First-principles data

Br₆CrPbRb₂ (space group #2) by r2SCAN+rVV10 → volume 32 Å^3/atom